| Formula | Symmetry | Case | Functional | Remark | Result |
|---|---|---|---|---|---|
| alpha-quartz O₂Si | P3₂21, trigonal | Hg_Si center, charge +1, spin 3/2, about C1 symmetry, nucleus: Hg with 2 O at 1.93 to 1.98 Å, part of the defect, 2.49 Å from the atom with the most spin | r2SCAN on HSE06 geometries | a lower, rearranged state exists; the ground state is unsure; the isotropic part lacks core polarization | Fermi contact hyperfine coupling of ¹⁹⁹Hg -106 MHz; anisotropic ¹⁹⁹Hg hyperfine constant b (A∥ = a + 2b) -21.7 MHz |
| monoclinic HfO₂ | P2₁/c, monoclinic | Ba_Hf-v_O pair, on O bonded to 3 Hf at 2.08 Å on average, magnetization 0 μB per cell at charge +2 and 1 μB per cell at charge +1 | DD-r2SCAN | one charge is never the lowest (negative U); such values missed their lab check | photon energy of vertical emission on electron capture at charge +2, if radiative 0.58 eV |
| Si | - | Au_Si-Sn_Si pair, charge +1, spin 1, about C3v symmetry, nucleus: Si with 3 Si at 2.34 to 2.36 Å and 1 Au at 2.42 Å, 2.42 Å from the atom with the most spin, mean of 3 alike | DD-PBE0 on HSE06 geometries | the ground state is unsure; the isotropic part lacks core polarization | Fermi-contact hyperfine coupling a for silicon-29 -27.1 MHz; axial component b of the ²⁹Si hyperfine tensor (A∥ = a + 2b) -13.5 MHz |